Computed values

Task: estimate the HSE06 result for Br6 Cs1 Sr1 U1 in P3̄1c.
Answer: sizes of the largest moments within atomic spheres (U) 2.79 μB

Q: What does r2SCAN give for HfAgZn in P4/nmm (remark: metallic, and in good metals electrons carry most of the heat)?
A: The electronic thermal conductivity by Wiedemann Franz at 300 K is 28 W/(m K), the bulk over shear modulus is 2.49, the longitudinal sound speed is 3.96 km/s, the transverse sound speed is 2.03 km/s, the mean sound speed is 2.27 km/s, the Debye temperature is 259 K and the minimum lattice thermal conductivity is 0.66 W/(m K).

Task: estimate the r2SCAN result for Ga1 La3 Ru1 in Pnma.
Answer: resistivity times mean free path along worst axis 64.2 ×10⁻¹⁶ Ω m²

Task: estimate the r2SCAN+rVV10 result for I2 Pd1 Se4 Te2 in P1̄.
Answer: mean Bader basin volume (Pd) 20.7 Å³, mean Bader basin volume (Te) 29.1 Å³, mean Bader basin volume (Se) 29.9 Å³ and mean Bader basin volume (I) 40.7 Å³